LC-ωPBE-D3(BJ)/SMD//B3LYP-D4 run on the aqueous cleavage of the Si-O bond of SiF3-OAl(OH)3⁻ (a cluster model of a silicate of Al) by acid hydrolysis with H3O⁺, 3 further explicit waters, etchant at 1 mol/L, associative path (remark: this method missed its lab check; includes the metal's uptake of water; the metal may hold too few waters; forms with a further bridge, which can be much lower, were left out) finished: Gibbs energy change ΔG for forming the prereaction complex from the separated reactants at 25 °C = -14.1 kJ mol⁻¹, ΔG_TS1 referenced to the separate reactants (Si–O bond making and H transfer, T = 25 °C) = 16.0 kJ mol⁻¹, free energy of intermediate 1 (adduct) at 25 °C with respect to the separated reactants = -6.9 kJ mol⁻¹, G_rel of the 2nd TS (H transfer, 25 °C, reference: reactants at infinite separation) = 13.8 kJ mol⁻¹, Gibbs free energy change from the separated reactants to the second intermediate, an adduct, at 25 °C = 2.4 kJ mol⁻¹, ΔG‡ for Si-O bond cleavage via TS3 measured from the separated reactants at 25 °C = 32.1 kJ mol⁻¹
DFT (r2SCAN) run on heavily Be-doped 4H-SiC (P6_3mc) with 2.78% substitution on the C sublattice (1.3×10²¹ cm⁻³), neutral impurity under periodic boundary conditions, cubic-like (k) site surrounded by 4 Si, site-symmetry group 3m, cell held at the undoped r2SCAN lattice, without spin-orbit coupling (remark: not checked against measurements; another form is close in energy, and other methods may prefer it; the valence band edge is ill-defined) finished: theoretical centre of gravity of the lowest majority-spin impurity band in the gap above the valence-band edge = 0.14 eV, theoretical minimum energy of the lowest spin-majority impurity band in the band gap, measured from the valence band maximum = -0.22 eV, theoretical majority-spin lowest impurity band in the gap, top above the valence band maximum = 0.67 eV, filling fraction of the lowest in-gap impurity band in the majority spin channel = 100 %, localization on Be of the lowest majority-spin impurity band in the gap = 24 %, Be neighbor projection of the lowest majority-spin in-gap impurity band = 27 %
optB88-vdW//rev-vdW-DF2 run on the reaction Mo((CH3)3CN)2Cl2* → Mo((CH3)3CN)2Cl* + Cl* on Mo(110) precovered with 24.0 B per nm², 1.75 nm² cell (remark: the same calculation in rev-vdW-DF2 missed its lab check on clean surfaces' barriers; the barrier may be far too high, as the path may not begin at the reactant's lowest pose; the search may have missed a lower arrangement of the layer; no saddle was found on the path) finished: E_a,app along the proposed path (gas-phase reactant as reference) = -2.45 eV
optB86b-vdW on r2SCAN geometries run on tantalum mononitride (TaN) (P-6m2), Li dopant on a Ta site (LiTa) (remark: not checked against measurements; a structure wasn't relaxed in its final electronic state) finished: solution energy of Li relative to bulk Li and bulk Ta = 2.25 eV
RPBE//rev-vdW-DF2 run on SiHN(CH3)2* dissociation into N(CH3)2* and SiH* on the Co/Si-terminated CoSi2(110) surface (remark: not checked against measurements) finished: reaction energy at infinite separation of the adsorbed species = -0.26 eV
r2SCAN ΔSCF on r2SCAN+rVV10 geometries run on clean (111) surface of aluminum, C atom (in CO; bonded to O, and to Al of the surface) of reacted CO2 (split into O (on Al) and CO (on Al)), at a coverage of 0.91/nm² (remark: its lab check passed, but had no case like this; other products may be lower) finished: C 1s binding energy (referenced to the Fermi level, calibrated to one measured line) = 285.82 eV
r2SCAN+rVV10 run on bare (10-10) face of AlN, N atom (in C5H16NSi2; bonded to H and 2 Si, and to Al of the surface) of reacted SiMe3(NHSiMe3) (split into C5H16NSi2 (on Al and N) and CH3 (on Al)), at a coverage of 0.59/nm² (remark: other products may be lower) finished: bond distance R(N–H) = 1.02 Å, min. N-Si bond distance = 1.83 Å, d_max(N–Si) = 1.85 Å, adsorbate–surface N–Al bond length = 1.99 Å, vertical offset Δz from the highest non-H atom of the pre-adsorption surface = 1.8 Å
r2SCAN ΔSCF on r2SCAN+rVV10 geometries run on clean (111) surface of copper, O atom (bonded to C and Si, and to Cu of the surface) of intact adsorbed SiPh(OMe)3, at a coverage of 0.67/nm² (remark: not checked against measurements) finished: core-level O 1s binding-energy shift (relative to O bonded to C and Si in gaseous SiPh(OMe)3, after adding the adsorbate-free surface's work function) = -0.14 eV, initial-state part of the O 1s shift (relative to O bonded to C and Si in gaseous SiPh(OMe)3, after adding the adsorbate-free surface's work function) = 2.09 eV, final-state (screening) part of the O 1s shift (relative to O bonded to C and Si in gaseous SiPh(OMe)3, after adding the adsorbate-free surface's work function) = -2.23 eV
r2SCAN+rVV10 run on H-passivated Si(100)-2×1 surface made up of H–Si–Si–H dimers, band of the N-C stretch of CH2 bonded to C and N (mixed with the N-C stretch of CH3 bonded to N; one mode per cell) at the reacting site after the step Si-H* + Hf(NEtMe)4 → Si-NEtMe* + HfH(NEtMe)3, A_cell = 1.2 nm² (remark: the product may have lower forms) finished: average bond length for the stretching mode = 1.460 Å, interatomic force constant along the bond axis, from the Cartesian Hessian = 18.3 eV/Å², proportion of the band due to the named motion = 43 %
DFT (r2SCAN) run on single He atom inserted into amorphous WSi2, averaged over cells, excluding ZPE (remark: not checked against measurements; a most stable site has a host atom moved to another place, and a lower one may have been missed; for H in metallic glasses such barriers are mostly above the measured ones; a learned potential made the glass) finished: activation energy for diffusion Q_d = 2.58 eV
HSE06 ΔSCF on r2SCAN+rVV10 geometries run on amorphous SiO2 surface with F at an areal density of 4.1 atoms/nm², C atom (bonded to 3 H and N; one of 6 alike) of intact adsorbed HfCp(NMe2)3, at a coverage of 0.69/nm² (remark: not checked against measurements; one small patch, and a learned potential made the glass; the surface is metastable, as it has a lower form) finished: C 1s CLS (reference: C bonded to 3 H and 1 N in CpHf(NMe2)3 gas) = 0.57 eV
LAK on r2SCAN geometries run on non-crystalline In-Ga oxide of metal composition In:Ga = 1:1, H atom (of a hydroxyl; nearest O at 0.971 and 2.14 Å; its O has Ga at 2.03 Å (which has 5 O), Ga at 2.10 Å (5 O), In at 2.31 Å (6 O)) at interstitial H (charge +1; as a hydroxyl; nearest metals Ga at 2.5 Å, In at 2.6 Å, Ga at 2.6 Å, Ga at 2.7 Å and In at 2.8 Å) (remark: such values missed their lab check, which had only other elements; a learned potential made the glass; includes a lasting rearrangement of the glass) finished: electric quadrupole coupling constant C_Q of the ²H nucleus = 0.274 MHz, η (EFG) = 0.04
transition-state theory on rev-vdW-DF2//r2SCAN+rVV10 run on otherwise clean GaP(110), reaction Cl* + H* → HCl(g) (recombinative desorption) at two bonded surface atoms (Ga-Cl and P-H), lateral cell size 1.25 nm² (remark: r2SCAN+rVV10 missed its lab check on barriers; the products lie above the transition state) finished: log₁₀(k/s⁻¹) for barrier crossing at 400 °C = 3.2, log₁₀(k/s⁻¹) for barrier crossing at 550 °C = 5.0, log₁₀(k/s⁻¹) for barrier crossing at 700 °C = 6.2
DFT (r2SCAN) run on non-crystalline In-Zn oxide of metal composition In:Zn = 1:1, In atom (bonded to 5 O at 2.06 to 2.24 Å), pristine, quenched model 7 (remark: such values missed their lab check, which had only other elements; a learned potential made the glass) finished: ¹¹⁵In quadrupolar coupling constant C_Q = 233 MHz, η (EFG) = 0.60
ωB97M-V//r2SCAN+rVV10 run on (110) CuCl surface, reaction Cu* + Cl* + H2O(g) → Cu(OH)* + HCl(g) at a top Cu atom (originally bonded to 3 Cl), A = 1.60 nm² per surface cell (remark: not checked against measurements; the whole slab distorted, so it may not be the real surface) finished: ligand uptake energy (negative = exothermic) = 1.13 eV
hybrid DFT (HSE06) run on zircon (ZrSiO4), F dopant on an O site neighboring a F dopant on an O site (FO–FO), charge +1, spin 1/2, about C2 symmetry, nucleus: O with 1 Si at 1.61 Å and 2 Zr at 2.14 to 2.20 Å, 2.14 Å from the atom with the most spin, mean of 2 alike (remark: this charge is never the stable one; the sign means little, as η is near 1) finished: nuclear quadrupole coupling constant of ¹⁷O = -2.85 MHz, quadrupole asymmetry parameter = 0.98
RPBE run on single Al adatom at a type-A step edge (square microfacet) of Ti(0001) (remark: the same calculation in r2SCAN+rVV10 missed its lab check on metal adatoms) finished: E_ad at the lower side of the step edge (isolated-atom reference, negative = stable) = -3.807 eV
r2SCAN+rVV10 run on InGaZnO4 in non-crystalline form, reaction Zn-O + H2 → Zn-H + H-O of one molecule with one Zn-O bond, at one 1.97 Å bond picked for a low transition state, with the attacked Zn bonded to 4 O, and the leaving O to 2 Zn and 2 In at angles of 84°, 113° and 166° to the bond, in the product (remark: a learned potential made the glass; other bonds change too; reducing the cations instead may be far more favourable) finished: distance between the attacked Zn and the leaving O = 3.00 Å, Zn–H attack distance (target atom to the attacking atom of the molecule) = 1.65 Å, H(attacking)–H(transferred) distance = 2.20 Å, leaving O–transferred H separation = 0.99 Å
r2SCAN on HSE06 geometries run on alpha-gallium(III) nitride, Mn dopant on a Ga site neighboring a N vacancy (MnGa–VN), charge -1, spin 2, about C1 symmetry, nucleus: Mn with 3 N at 2.10 to 2.14 Å, part of the defect and with the most spin (remark: transition-metal guests' couplings missed their lab check; may be spin-contaminated; the orbital term is left out, and may be large) finished: isotropic hyperfine constant a of ⁵⁵Mn = -69.0 MHz, uniaxial hyperfine parameter b of manganese-55 (defined by A∥ = a + 2b) = 12.0 MHz
hybrid DFT (HSE06) run on monoclinic zirconium oxide (P2_1/c), Cu dopant on a Zr site (CuZr), total magnetic moment 1 μB for q = 0 and 0 μB for q = -1 (remark: the spin is unsure; a lower electronic state was found; from an extrapolated curve; such barriers missed their lab check, and real ones can be far lower) finished: classical barrier to electron trapping by the defect in charge state 0, from configuration-coordinate curves = 1.71 eV, non-radiative electron-capture barrier by Marcus theory, starting from charge state 0 = 1.48 eV
PBEsol on rescaled r2SCAN geometries run on single O atom inserted into amorphous TiB2, single periodic cell, highest barrier point of the easiest cell-spanning diffusion path, surrounded by B at 1.45 Å and three Ti at 1.95, 2.06, 2.43 Å, static energies without ZPE (remark: not checked against measurements; the glass itself settled at a site, which makes this unsure; the glass itself settled at a saddle, which makes this unsure; a most stable site has a host atom moved to another place, and a lower one may have been missed; an unconverged hop may be higher; a lower path may have been missed; for H in metallic glasses such barriers are mostly above the measured ones; a learned potential made the glass) finished: activation energy for diffusion Q_d = 4.51 eV
r2SCAN+rVV10 run on (001) surface of monoclinic HfO2, hydroxylated with 7.6 bridging OH per nm², reaction O-Zr(C5H5)(NMe2)2* + H2O → O-Zr(C5H5)(NMe2)(OH)* + HNMe2 (co-reactant's ligand exchange; following O-H* + ZrCp(NMe2)3 → O-Zr(C5H5)(NMe2)2* + HNMe2; the grafted Zr is bonded to two O and one OH of the surface), lateral cell size 1.06 nm² finished: ε_HOMO of the starting slab relative to the vacuum level = -5.27 eV, E_LUMO − E_vac of the slab before reaction = -1.62 eV, outward dipole change Δμ per cell (TS − initial surface) = -0.03 e Å, Hirshfeld charge at the TS geometry of the Hf atom taking part in the reaction = 0.90 e
hybrid DFT (HSE06) run on polar orthorhombic (Pca21) Hf0.75Zr0.25O2 with Gd on 6.25% of the cation sites and compensating vacancies on 1.56% of the O sites, stress-free, one quasi-random Hf23Zr7Gd2O63 cell, single domain, axis 1 the long one and 3 along the polarization as counted from fluorite (remark: not checked against measurements) finished: stiffness coefficient C11 = 351 GPa, stiffness coefficient C22 = 395 GPa, stiffness coefficient C33 = 392 GPa, stiffness coefficient C23 = 128 GPa, stiffness coefficient C13 = 105 GPa, stiffness coefficient C12 = 137 GPa
DFT (r2SCAN) run on diffusion of the interstitial C along the coincidence interface of tetragonal WSi2(110) with Si-terminated 3C-SiC(111), 4:9 heterointerface supercell, azimuthal angle 0.2°, misfit strain of -1.7% and -2.5% accommodated in SiC (remark: this method missed its lab check; an idealized interface) finished: migration energy barrier in the [-111] direction = 2.31 eV, in-plane diffusion barrier ⊥ [-111] = 2.31 eV, lowest activation energy for migration along the boundary minus that in the bulk = 1.42 eV, migration barrier in the easiest direction minus the bulk's, plus the segregation energy = -3.20 eV
HSE06-D3(BJ)//r2SCAN+rVV10 run on hexagonal wurtzite ZnO(0001) surface hydroxylated with 5.6 bridge-bonded OH per nm², reaction O-ZnEt* + H2O2 → O-Zn(OEt)* + H2O (oxidant's insertion; following O-H* + ZnEt2 → O-ZnEt* + C2H6; the grafted Zn is bonded to one O and one OH of the surface), lateral cell area of 1.08 nm² (remark: not checked against measurements; other bonds change too; the polar slab has an unscreened field) finished: E(separated products) − E(separated reactants) = -3.82 eV, reaction energy from separated reactants to adsorbed products, before desorption = -5.07 eV, desorption energy of the gaseous product = 1.25 eV
ωB97X-D3(BJ) run on gas-phase reaction Rh(C2H4)(acac) + CH4 → RhH(C2H4)(acac)(CH3), acac: acetylacetonate finished: S(TS) − S(separated reactants) at 298 K and 1 bar on the singlet spin surface = -144.5 J/(mol K), ΔZPE‡ (singlet, relative to separated reactants) = 1.3 kJ mol⁻¹
DFT (r2SCAN) run on In-Ga-Zn oxide (amorphous, 2:1:3 metal atomic ratio), O atom (bonded to 1 Ga and 2 Zn at 1.78 to 1.97 Å), pristine, quenched model 7 (remark: such values missed their lab check; a learned potential made the glass) finished: C_Q(¹⁷O) = 5.20 MHz, η (EFG) = 0.65
r2SCAN+rVV10//rev-vdW-DF2 run on H2O2* → OOH* + H* on Rh(111) precovered with 3.0 PF3/nm², lateral cell area: 1.01 nm² (remark: the same calculation in rev-vdW-DF2 missed its lab check on clean surfaces' barriers; an adsorbed state may be short-lived; only an estimate, as no saddle converged; the slab's lower magnetic state isn't used; further bonds break past the saddle) finished: reverse barrier height, E_b,rev, from products at infinite separation on the surface = 0.70 eV
DFT-PBEsol run on Al3Sc (Pm-3m), randomly placed Cu atoms on Al sites, 2.9 per 100 lattice sites, or 4% of the Al sites finished: crystal density = 3.22 g cm⁻³, (V − V_perfect)/V_perfect at equal number of lattice sites (uncertainty ≥ 0.5 pp) = -1.0 %
r2SCAN+rVV10 run on fluorinated (111) facet of bixbyite In2O3 carrying 3.4 F per square nanometre, reaction In* + 3 F* + 2 Htfac(g) → In vacancy + InF(tfac)2(g) + 2 HF(g) (tfac = trifluoroacetylacetonate) at a top In atom (originally bonded to 3 O and 3 F), A = 1.78 nm² per surface cell (remark: this method missed its lab check on which materials etch) finished: ΔE_rxn per atom removed (overall reaction) = 5.33 eV
hybrid DFT (HSE06) run on θ-aluminium oxide (C2/m), Mg dopant on an Al site neighboring a Si dopant on an Al site (MgAl–SiAl), charge +1, spin 1/2, on the Al site with 4 O at a mean 1.77 Å and the Al site with 6 O at a mean 1.93 Å, about C1 symmetry, nucleus: Al with 6 O at 1.87 to 1.96 Å, 1.96 Å from the atom with the most spin (remark: HSE06, which gave the structure, may spread the hole too far; the isotropic part lacks core polarization) finished: isotropic ²⁷Al HFCC = -15.6 MHz, axial part b of the aluminum-27 hyperfine interaction (A∥ = A_iso + 2b) = 1.06 MHz
HSE06 ΔSCF on r2SCAN geometries run on In-Ga-Zn oxide (amorphous, 3:1:1 metal atomic ratio), O atom (neighbours Zn at 1.90 Å (which has 4 O), In at 2.15 Å (5 O), Zn at 2.17 Å (4 O), In at 2.20 Å (5 O); 2.13 Å from the defect) at an O vacancy holding one H (charge +1; as H on metal; the missing O was bonded to 2 In and 2 Zn; nearest metals Zn at 1.5 Å, In at 2.2 Å, In at 2.3 Å, Zn at 2.3 Å and Zn at 3.4 Å) (remark: not checked against measurements; a learned potential made the glass; without the cell's charged background, about 0.2 eV higher per unit of positive charge) finished: ΔBE(O 1s) relative to the O mean in the defect-free film = -0.69 eV